* La2IrPd (P4/mmm), (110) surface, 7.6 Å film: r2SCAN+SOC work function 3.0 eV
* Ag4 Mg1 Pd5(110) (P4/mmm), 8.9 Å thick film: HSE06 density of states within about 0.2 eV of the Fermi level 0.192 states/eV per atom
* ordered Sr₀.₂₅Ca₀.₇₅Zn₂ (P3m1), neutral Zn vacancy defect (site 4 of 4), 36-atom supercell: LDA density of states within about 0.4 eV of the Fermi level 0.493 states/eV per atom
* Ni3 Ta4 (Cmmm), neutral Ta vacancy defect (14-fold site), Ni-rich limit, 28-atom supercell: PET-OMat-S (machine-learned potential) formation energy 1.5 eV